Calculated properties

We ran r2SCAN+rVV10 on monoclinic C1 I3 Th1 (C2/m) and found that its heat of formation is -0.9 eV per atom.
We ran r2SCAN+U+rVV10 on monoclinic Cl6 Mo1 Pb1 (C2) and found that its magnetization M is 0.2 μB/atom.
When cubic Bi1 Po1 Rh1 (P213) is calculated with r2SCAN+rVV10, the bulk modulus is 100 GPa.
When cubic Fe2 Ti1 (Fd-3m) (spin-paired calculation) is calculated with PBE, the heat of formation is -0.2 eV per atom. Experimentally, Fe2 Ti1 (P63/mmc) has a formation enthalpy of -87.446 kJ/mol (298 K).
When tetragonal Fe1 K1 Te2 (I-4m2) is calculated with r2SCAN+rVV10, the average volume per atom is 31 Å3/atom.
We ran PBE on Li6OS2 (Fm-3m) and found that its average volume per atom is 13 Å3/atom.
We ran r2SCAN+U on tetragonal F5 Fe1 Ni2 O1 (I41md) and found that its heat of formation is -2.2 eV per atom.
When triclinic Mg2 O6 Ru1 Sc1 (P1) is calculated with r2SCAN, the D_calc is 4.49 g/cm^3.